| Formula | Symmetry | Functional | Remark | ΔEf [eV/atom] |
|---|---|---|---|---|
| HfTiMoPt | I4/mmm | MACE-MPA-0 (machine-learned potential) | - | -0.62 |
| orthorhombic Y2RuNiZn | Imm2 | r2SCAN+rVV10 | - | -0.42 |
| trigonal SrGaSb | P3m1 | revTPSS | - | -0.65 |
| trigonal Co2In3 | P-3m1 | SCAN | doubtful: it includes the strain energy of another functional's geometry | 0.06 |
| tetragonal Ca2Ag3AuIn2 | P-4m2 | MACE-MPA-0 (machine-learned potential) | - | -0.39 |
| tetragonal ZrTi2Al4 | I4/mmm | r2SCAN+rVV10 | - | -0.49 |
| trigonal ordered Cd0.375Hg0.625S0.75Se0.25 | P3m1 | r2SCAN+D3(BJ) | doubtful: it includes the strain energy of another functional's geometry | -0.48 |
| ZrSnSi2CGe3 | Cm | DFT-r2SCAN | - | 0.18 |